DFT results

| crystal | symmetry | system | theory | surface relaxation Δz of the outer O atoms (relative to the slab center, outward positive) [Å] |
|---|---|---|---|---|
| Zr₆CO (0001) surface | #163 | terminated by a half layer of O, with 3 Zr beneath | DFT (r2SCAN) | -0.37 |